DFT results

compound  symmetry  case  functional  remark  EA [eV]
WSSe  R3m  sheet, 2 layers  PBE+D3(BJ)  doubtful  3.28
GeBiSbTe4  R3m  nanosheet, 1 ML  rev-vdW-DF2  doubtful  4.45
chalcopyrite BeSiAs2  I-42d  (110) surface, 15.1 Å film  HSE06@PBE  -  4.47
BiYO2Te  I4mm  (100)-oriented surface, film 3.9 angstroms in thickness  DFT (LDA)  -  3.07